Calculated properties

r2SCAN predicts that Cr₆AlGe (chromium aluminum germanide) [Pm3̄] has a field gradient Vzz (Cr) of -2.61 ×10²¹ V/m², a field gradient's asymmetry (Cr) of 0.47, a quadrupole coupling size (Cr) of 9.46 MHz, a highest NQR line (Cr) of 4.90 MHz, a field gradient Vzz (Al) of -0.04 ×10²¹ V/m² and a field gradient Vzz (Ge) of 0.72 ×10²¹ V/m².
r2SCAN gives NdAg2Ge2 [I4/mmm] a field gradient Vzz (Ag) of -3.28 ×10²¹ V/m², a field gradient's asymmetry (Ag) of 0.00, a field gradient Vzz (Ge) of 5.17 ×10²¹ V/m², a field gradient's asymmetry (Ge) of 0.00, a quadrupole coupling size (Ge) of 24.5 MHz and a highest NQR line (Ge) of 4.08 MHz.
r2SCAN predicts that VCr₂ intermetallic [I4/mmm] has a field gradient Vzz (V) of 1.03 ×10²¹ V/m², a field gradient's asymmetry (V) of 0.00, a quadrupole coupling size (V) of 1.29 MHz, a highest NQR line (V) of 0.277 MHz, a field gradient Vzz (Cr) of -0.18 ×10²¹ V/m² and a field gradient's asymmetry (Cr) of 0.00.
r2SCAN predicts that BaAuGa₂ intermetallic [Cmcm] has a field gradient Vzz (Ba) of 13.2 ×10²¹ V/m², a field gradient's asymmetry (Ba) of 0.56, a quadrupole coupling size (Ba) of 75.6 MHz, a highest NQR line (Ba) of 39.7 MHz, a field gradient Vzz (Ga) of 4.45 ×10²¹ V/m² and a field gradient's asymmetry (Ga) of 0.29.
r2SCAN+U+rVV10 gives C₈H₁₈N₂O₁₂Se₂V₂ [P1̄] a field gradient Vzz (N) of -3.31 ×10²¹ V/m², a field gradient's asymmetry (N) of 0.17, a quadrupole coupling size (N) of 1.63 MHz, a highest NQR line (N) of 1.29 MHz, a field gradient Vzz (V) of 3.38 ×10²¹ V/m² and a field gradient's asymmetry (V) of 0.24.
r2SCAN+rVV10 gives Fr₂SnTeS₂ [C2/m] a field gradient Vzz (Sn) of -14.4 ×10²¹ V/m², a field gradient's asymmetry (Sn) of 0.84, a field gradient Vzz (Te) of 65.3 ×10²¹ V/m² and a field gradient's asymmetry (Te) of 0.01.
r2SCAN gives Sc4Mn2Ga3C3 [C2/c] a field gradient Vzz (Mn) of -1.95 ×10²¹ V/m², a field gradient's asymmetry (Mn) of 0.75, a quadrupole coupling size (Mn) of 15.5 MHz and a highest NQR line (Mn) of 4.29 MHz.
r2SCAN predicts that Fe₂Ni₅Pt₂ intermetallic [C2/m] has a field gradient Vzz (Fe) of 2.47 ×10²¹ V/m² and a field gradient's asymmetry (Fe) of 0.54.